Computed values

Crystal	System	Theory	Remark	²⁷Al isotropic hyperfine coupling constant [MHz]	Axial part b of the aluminum-27 hyperfine interaction (A∥ = A_iso + 2b) [MHz]
aluminum nitride	Pd replacing Al, charge -2, spin 1/2, about Cs symmetry, nucleus: Al with 4 N at 1.82 to 1.91 Å, 3.11 Å from the atom with the most spin, mean of 2 alike	r²SCAN on HSE06 geometries	the isotropic part lacks core polarization	2.35	-0.62